Computed values

| formula | symmetry | system | theory | density of states within about 0.4 eV of the Fermi energy [states/eV per atom] | E_strain [meV per atom] | axial stress under uniaxial loading (tensile positive) [GPa] |
|---|---|---|---|---|---|---|
| Pt7NiGe2Si6 | No. 6 | -1.6% strain applied along the [100] axis | LDA | 0.259 | 2.631 | -3.549 |